Calculations on rh-indium(III) oxide with r²SCAN+D4 (remark: doubtful: it includes the strain energy of another functional's geometry) yield a formation energy of -1.91 eV per atom. Experiment gives it a formation enthalpy of -925.92 kJ/mol (α, 298 K).